DFT results

ThCr2Si2-type Co2Si2Sr | LDA (remark: doubtful: it includes the strain energy of another functional's geometry) | formation energy -0.6 eV per atom
SrMg5As4 (P-3m1) | PBEsol | formation energy -0.8 eV per atom
tetragonal Pt6SbY (#123) | r2SCAN+SOC | formation energy -0.6 eV per atom
monoclinic Al2Se2Te3 (#8) | PET-OMAD-S (machine-learned potential) | formation energy -0.3 eV per atom